Calculations on orthorhombic MoP2 (space group Cmc21) with DFT-HSE06 yield a near-Fermi-level density of states (DOS, window half-width ≈ 0.4 eV) of 0.122 states/eV per atom.
Calculations on a neutral iridium-site vacancy in tetragonal Al8Cu2IrRu (space group P422) (48-atom cell) with DFT-r2SCAN yield a near-Fermi-level density of states (DOS, window half-width ≈ 0.4 eV) of 0.381 states/eV per atom.
With DFT-PBEsol, we obtain for silver on the copper site (4-fold site) in orthorhombic Cu3MgCa2As4 (space group C222) (1 in 9) a near-Fermi-level density of states (DOS, window half-width ≈ 0.4 eV) of 0.133 states/eV per atom.
Calculations on Sr substituting for Ba in Ba2ZnAl7 (space group P-4m2) (1 in 8) with vdW-DF-cx yield a near-Fermi-level density of states (DOS, window half-width ≈ 0.4 eV) of 0.302 states/eV per atom.
Calculations on a neutral Sn interstitial in Sr2PdNi3Sn4 (space group P-4m2) (30-atom cell) with SOGGA11 yield a near-Fermi-level density of states (DOS, window half-width ≈ 0.4 eV) of 0.550 states/eV per atom.
With optB88-vdW, we obtain for Ag substituting for Cu in Rh3Cu (space group I4/mmm) (10% Ag) a near-Fermi-level density of states (DOS, window half-width ≈ 0.4 eV) of 1.460 states/eV per atom.
Calculations on orthorhombic RuLa3 (space group Pnma) with DFT-r2SCAN yield a near-Fermi-level density of states (DOS, window half-width ≈ 0.4 eV) of 1.054 states/eV per atom.
Calculations on germanium on the arsenic site in tetragonal ordered LaIr2As0.5P1.5 (space group P-4m2) (1 in 4) with vdW-DF yield a near-Fermi-level density of states (DOS, window half-width ≈ 0.4 eV) of 0.493 states/eV per atom.
Calculations on tellurium on the phosphorus site (6-fold site) in hexagonal Mo2P3 (space group P-6m2) (1 in 21) with DFT-HSE06 yield a near-Fermi-level density of states (DOS, window half-width ≈ 0.4 eV) of 0.224 states/eV per atom.
Calculations on tetragonal CoMn2Ge (space group P4/mmm) with DFT-r2SCAN yield a near-Fermi-level density of states (DOS, window half-width ≈ 0.4 eV) of 0.618 states/eV per atom, a spin polarization around the Fermi energy of -27.27 % and a largest on-site spin moment of 2.861 μB.
Calculations on A15 IrV3 (space group Pm-3n) with DFT-HSE06 yield a near-Fermi-level density of states (DOS, window half-width ≈ 0.4 eV) of 0.414 states/eV per atom.
With vdW-DF2, we obtain for indium on the thallium site (site 2 of 2) in orthorhombic TlAuSb (space group Pna21) (1 in 8) a near-Fermi-level density of states (DOS, window half-width ≈ 0.4 eV) of 0.383 states/eV per atom.
Calculations on a neutral W vacancy (site 1 of 3) in W3MoC2 (space group P2/m) (36-atom cell) with DFT-HSE06 yield a near-Fermi-level density of states (DOS, window half-width ≈ 0.4 eV) of 0.393 states/eV per atom.
With DFT (LDA), we obtain for a neutral palladium-on-platinum antisite in tetragonal Al4Pd3PtCa2 (space group P-4m2) (40-atom cell) a near-Fermi-level density of states (DOS, window half-width ≈ 0.4 eV) of 0.496 states/eV per atom.
Calculations on lead on the indium site in tetragonal InNbTa (space group I4mm) (1 in 9) with DFT-r2SCAN yield a near-Fermi-level density of states (DOS, window half-width ≈ 0.4 eV) of 0.686 states/eV per atom.
With DFT-r2SCAN, we obtain for a neutral cobalt-site vacancy (next to 11 Co and 1 Ni) in orthorhombic NiPtCo4 (space group Pmm2) (36-atom cell) a near-Fermi-level density of states (DOS, window half-width ≈ 0.4 eV) of 0.896 states/eV per atom, a spin polarization around the Fermi energy of -67.11 %, a net μ_spin per cell of 49 μB and a largest on-site spin moment of 2.011 μB.
Calculations on rhombohedral HfAs (space group R3m) with HISS yield a near-Fermi-level density of states (DOS, window half-width ≈ 0.4 eV) of 0.188 states/eV per atom.
With DFT (LDA), we obtain for orthorhombic MoVGe4 (space group Cmme) a near-Fermi-level density of states (DOS, window half-width ≈ 0.4 eV) of 0.358 states/eV per atom.
Calculations on platinum on the aluminum site in cubic Al2Pd (space group Fm-3m) (1 in 32) with optB86b-vdW (remark: doubtful) yield a near-Fermi-level density of states (DOS, window half-width ≈ 0.4 eV) of 0.378 states/eV per atom.
Calculations on nickel on the zinc site in tetragonal ZnFeLa2C (space group P4/mmm) (1 in 6) with MGGAC (remark: doubtful: the cells may be in different spin or electronic states, so their differences needn't come from the stated change) yield a near-Fermi-level density of states (DOS, window half-width ≈ 0.4 eV) of 0.727 states/eV per atom.
With DFT-r2SCAN, we obtain for Ta substituting for Hf in Hf2Co3NiSi4 (space group P-4m2) (1 in 8) a near-Fermi-level density of states (DOS, window half-width ≈ 0.4 eV) of 0.430 states/eV per atom, a spin polarization around the Fermi energy of 0.05 % and a largest on-site spin moment of 0.889 μB.
Calculations on hexagonal Ni12Y2P7 (space group P-6) with r2SCAN+rVV10 yield a near-Fermi-level density of states (DOS, window half-width ≈ 0.4 eV) of 0.503 states/eV per atom.
Calculations on a neutral carbon-site vacancy in trigonal MoWC (space group P-3m1) (24-atom cell) with DFT-PBEsol yield a near-Fermi-level density of states (DOS, window half-width ≈ 0.4 eV) of 0.481 states/eV per atom.
Calculations on α-Ta5Si3 (space group I4/mcm) with mBEEF yield a near-Fermi-level density of states (DOS, window half-width ≈ 0.4 eV) of 0.352 states/eV per atom.